monoclinic hafnium(IV) oxide (space group #14), titanium on the hafnium site complexed with nitrogen on the oxygen site, charge +2, spin 1/2, on the O site with 3 Hf at a mean 2.08 Å, about C1 symmetry, nucleus: Hf with 7 O at 2.06 to 2.26 Å, 3.1 Å from the atom with the most spin
functional: HSE06
remark: hardly checked against measurements for such a metal; the isotropic part lacks core polarization
principal ¹⁷⁷Hf hyperfine value (smallest in size): 17.0 MHz
principal ¹⁷⁷Hf hyperfine value (middle in size): 17.2 MHz
principal ¹⁷⁷Hf hyperfine value (largest in size): 22.2 MHz